Simulation summary

With MGGAC, we obtain for hexagonal V5BGe3 (space group #193) an average DOS within approximately ±0.4 eV of the Fermi level of 0.678 states/eV per atom.
With r2SCAN, we obtain for ZrRuP (space group P31m) (remark: doubtful: the average over energy may be far from the value at the Fermi level itself, and can even change the other way) an average DOS within approximately ±0.4 eV of the Fermi level of 0.481 states/eV per atom.
With r²SCAN+SOC, we obtain for Pb substituting for Bi in Ti2Bi (space group I4/mmm) (1 in 10) an average DOS within approximately ±0.4 eV of the Fermi level of 1.138 states/eV per atom.
Calculations on cubic Ba2UCoO6 (space group #225) with HSE06 (remark: doubtful) yield an average DOS within approximately ±0.4 eV of the Fermi level of 0.351 states/eV per atom and a degree of spin polarisation around E_F of -100 %.
Calculations on the point defect Sn(Ga) in cubic NbCr4Ga (space group #216) (site fraction 1/4) with mBEEF yield an average DOS within approximately ±0.4 eV of the Fermi level of 0.568 states/eV per atom.
With r2SCAN, we obtain for orthorhombic V11Fe (space group #71) an average DOS within approximately ±0.4 eV of the Fermi level of 1.315 states/eV per atom.
Calculations on S substituting for P (9-fold site) in YbRh6P4 (space group P3) (1 in 12) with r2SCAN (remark: doubtful) yield an average DOS within approximately ±0.4 eV of the Fermi level of 1.686 states/eV per atom.
With LDA, we obtain for the point defect Va(Te)⁰ in orthorhombic Y4As3Te (space group #47) (32 atoms/cell) an average DOS within approximately ±0.4 eV of the Fermi level of 0.286 states/eV per atom.